Calculated properties

crystal	case	method	remark	result
aminated monoclinic HfO2(001), with 3.8 bridging NH2 and 3.8 bridging OH per nm², then modified (NH2 replaced by Br: 0.9 per nm²)	recoil ejection of Br from the surface, Br coordinated to 1 Hf of the surface and sitting 0.19 Å below the top atom, one run after a 5.912 eV kick straight out along the normal, lateral cell area 1.06 nm², 0 K	r²SCAN molecular dynamics	-	ΔE_pot(t = 14.8 fs) 0.43 eV; ΔE_pot(t = 28.3 fs) 0.96 eV; ΔE_pot(t = 43.3 fs) 1.45 eV; ΔE_pot(t = 58.3 fs) 1.87 eV; ΔE_pot(t = 76.3 fs) 2.31 eV; ΔE_pot(t = 92.8 fs) 2.63 eV
α-quartz SiO2(0001) with 9.7 geminal silanols per nm², after adding 5.6 HCl per nm²	one impact of a neutral 25 eV Ar atom, incident along the normal, aimed at a point 0.1 Å from the highest Si atom, on a line that passes 1.22 Å from Cl 0.6 Å above the top and 0.10 Å from Si 1.1 Å below the top, slab at 0 K, depths below the host's highest atom, negative above it	r²SCAN molecular dynamics	the total energy wasn't well conserved; one trajectory, not a mean	ΔE_pot(t = 35.9 fs) 5.30 eV; ΔE_pot(t = 47.9 fs) 7.51 eV; ΔE_pot(t = 94.4 fs) 15.15 eV; ΔE_pot(t = 170.9 fs) 11.50 eV; ΔE_pot(t = 212 fs) 10.96 eV; ΔE_pot(t = 289.3 fs) 8.77 eV